DFT results

crystal  symmetry  method  result
KCd(CO3)F  P-6c2  at 0 K, r²SCAN  largest clamped Pockels coefficient r 3.31 pm/V; clamped n³r in the best direction 14.3 pm/V; largest clamped n³r over the permittivity along the field 1.63 pm/V
KAlTe2  C2/c  at 0 K, the Pockels tensor  largest clamped Pockels coefficient r 0.00 pm/V; largest clamped n³r over the permittivity along the field 0.00 pm/V; clamped n³r in the best direction 0.0 pm/V
NaIO3  R3c  at 0 K, r²SCAN  largest clamped Pockels coefficient r 14.34 pm/V; clamped n³r in the best direction 86.6 pm/V; largest clamped n³r over the permittivity along the field 11.98 pm/V
TlVO2F2  P21  at 0 K, r²SCAN  largest clamped Pockels coefficient r 170.91 pm/V; largest clamped n³r 1967.3 pm/V; clamped n³r over the permittivity along the field in the best direction 35.69 pm/V
NaVMoO6  P1  at 0 K, r²SCAN  largest clamped Pockels coefficient r 53.54 pm/V; clamped n³r in the best direction 656.4 pm/V; largest clamped n³r over the permittivity along the field 22.40 pm/V
K6ZnS4  P63mc  at 0 K, r²SCAN+rVV10  largest clamped Pockels coefficient r 2.36 pm/V; clamped n³r in the best direction 14.9 pm/V; largest clamped n³r over the permittivity along the field 2.15 pm/V
HgCdSiTe4  P-421m  at 0 K, r²SCAN  largest clamped Pockels coefficient r 10.78 pm/V; largest clamped n³r 267.4 pm/V; largest clamped n³r over the permittivity along the field 18.85 pm/V
RbKPdC2  P3m1  at 0 K, r²SCAN  largest clamped Pockels coefficient r 1.67 pm/V; clamped n³r in the best direction 14.8 pm/V; largest clamped n³r over the permittivity along the field 1.73 pm/V
NaZrMnH6  P4/nmm  at 0 K, the Pockels tensor  largest clamped Pockels coefficient r 0.00 pm/V; largest clamped n³r over the permittivity along the field 0.00 pm/V; clamped n³r in the best direction 0.0 pm/V
Y3Bi5O12  I-43m  at 0 K, r²SCAN  largest clamped Pockels coefficient r 2.28 pm/V; clamped n³r in the best direction 24.4 pm/V; largest clamped n³r over the permittivity along the field 1.34 pm/V
NaBiTi2O6  P4mm  at 0 K, r²SCAN  largest clamped Pockels coefficient r 23.01 pm/V; clamped n³r in the best direction 249.0 pm/V; largest clamped n³r over the permittivity along the field 10.75 pm/V
Li3TaO4  C2/m  at 0 K, the Pockels tensor  largest clamped Pockels coefficient r 0.00 pm/V; largest clamped n³r over the permittivity along the field 0.00 pm/V; clamped n³r in the best direction 0.0 pm/V